{"compound": "an O vacancy with added 2 F near the interface of SiO2 on the polar faces of GaN", "system": "1.4 Å into the amorphous SiO2 from interface 2, the N face, (000-1), of GaN against SiO2", "method": "r2SCAN", "remark": "one site in one model; includes a wider rearrangement of the stack; not checked against measurements", "ΔE_rxn for passivation at EF = (EC + EV)/2 of GaN (molecular F2 reservoir, negative = exothermic) [eV]": -6.92, "passivation reaction energy (negative if exothermic) from 2 HF, releasing H2 (Fermi level at mid-gap of GaN) [eV]": -1.29}
{"compound": "nitrogen substituting for oxygen together with added fluorine near the amorphous Al2O3/amorphous InGaZnO4 interface", "system": "at a depth of 0.2 Å in amorphous InGaZnO4 from interface 1", "method": "HSE06", "remark": "one site in one model; includes a wider rearrangement of the stack; its depth differs with its charge; not checked against measurements", "E_reaction (passivation, F2 reservoir) at EF = E_midgap of amorphous InGaZnO4, negative for exothermic [eV]": -2.95, "E_reaction (passivation by HF, −1/2 H2) at EF = E_midgap of a-InGaZnO4, negative for exothermic [eV]": -0.05}
{"compound": "HfO2/SiO2 on Si(110)", "system": "Si dangling bond (backed by three Si, a centre of the Pb family) with added F near the interface, 0.9 Å into the Si from interface 1, the upper (110) face of Si against SiO2", "method": "r2SCAN", "remark": "one site in one model; the site was built around H, so may be tight; a lower structure may be missing; not checked against measurements", "passivation energy relative to F2 molecules (negative if exothermic) with the Fermi level at Si midgap [eV]": -4.25, "reaction energy ΔE of defect + HF → passivated defect + 1/2 H2 (Fermi level at Si midgap, negative when exothermic) [eV]": -1.43}